A V_P× center in olivine MnPO₄ (P-rich conditions) was studied in r2SCAN+U, where its defect formation energy equals 11.33 eV. V₅Ti₃MgO₁₆ in P1 was studied in r2SCAN, where its net moment equals 0.28 μB/atom. Within HSE06, the (La_Al + V_Al) complex in corundum (Al₂O₃) (remark: La_Al–v_Al(+2) can rearrange into a lower defect; the host may rearrange around La_Al–v_Al(+2); La_Al–v_Al can rearrange into a lower defect) is found to have a net spin moment (charge +2) of 1 μB. The (10-1) surface of Gd2B4O9 in P-1 (ending in BO over O) was studied in r2SCAN, where its outer atoms move out from slab middle (O) equals -0.01 Å and its outer atoms move out from slab middle (B) equals -0.31 Å.